crystal  system  method  remark  O 1s BE shift (initial state only) vs. mean O BE of the defect-free film [eV]  O 1s binding energy shift in the initial-state approximation, relative to the same atom without the defect [eV]
amorphous In-Zn oxide (In:Zn = 1:3)  O atom (bonded to 2 In and 2 Zn; 2.66 Å from the defect) at an O vacancy with one H 3.4 Å away (charge -1; as H on metal; the missing O was bonded to 4 Zn; the metals nearest to the vacant site are In at 1.8 Å, Zn at 1.9 Å, Zn at 1.9 Å, Zn at 2.7 Å and Zn at 3.1 Å)  r2SCAN meta-GGA  not checked against measurements; a learned potential made the glass; it may ionize in a larger cell; metals trap two of the electrons, and in HSE06 such forms are almost never as stable as charge +1; without the cell's charged background, about 0.2 eV higher per unit of positive charge; with the core hole its sign may differ  0.23  0.27